Calculated properties

spin-polarised G0W0 from r2SCAN predicts that CuCrO4 (cupric chromate) (space group Cmcm, no. 63) has a r²SCAN-based G₀W₀ offset of the lowest unoccupied d level above the conduction band edge of 0.00 eV.